r2SCAN+U gives VAl2O4 (space group Imma) an incompressibility of 212 GPa. r2SCAN predicts that TmCuO2 (space group P63/mmc) has a shear modulus G of 40 GPa and a Young's modulus E of 109 GPa. r2SCAN gives the (211) WRbO3 surface (space group Pm-3m) (remark: on (211), next to O, Rb and W) an energy of dissociatively adsorbed H2 with adjacent fragments, using the r²SCAN functional of -0.01 eV. r2SCAN gives the (100) tetragonal GeAs surface a WF of 4.79 eV. r2SCAN+rVV10 gives GaHgS2Cl (space group I-42d) a theoretical VBM–CBM gap of 1.83 eV. PBEsol gives Ti24Ge5N21 (space group P-3m1) a V/N of 10.5 Å³/atom. r2SCAN gives the (10-17) LaCaO2 surface (space group R-3m) a WF of 2.61 eV. r2SCAN gives SnZrO4 (space group P2/c) an incompressibility of 183 GPa. r2SCAN gives ReLiO4 (space group P-1) a mean surface energy of the equilibrium morphology of 0.16 J/m², a percentage area of the main crystallographic form in the equilibrium habit of 29 %, a flatness of the Wulff polyhedron of 1.13, a Wulff shape elongation of 1.33, a sphericity of the Wulff shape of 0.85 and an energy of formation of a 5 nm nanocrystal of -1.976 eV per atom. r2SCAN+U gives NiKIO6 (space group P312) a V/N of 14.3 Å³/atom. HSE06 gives In16PbSe7S16 (space group C2) a magnetic moment per atom of 0.00 μB/atom. r2SCAN+rVV10 gives the (010) surface of GdBi5MnGe5Te15 (space group Cm) a surface energy per unit area of 0.51 J/m². r2SCAN gives Sn3Zn2CdO9 (space group P3c1) a shear modulus G of 81 GPa and a Young's modulus E of 213 GPa. r2SCAN predicts that CuSbS3 (space group R-3) has an electronic part of the relative permittivity at the r²SCAN level of 11.86. r2SCAN+rVV10 gives AcI3 (space group P21/m) an enthalpy of formation of -1.81 eV per atom. DD-RSH-CAM, as a correction to r2SCAN+rVV10 predicts that the (0001) Fr2O surface (space group R-3m) has a depth of the valence band maximum below the vacuum level from DD-RSH-CAM of 3.09 eV and an EA (DD-RSH-CAM) of 0.44 eV.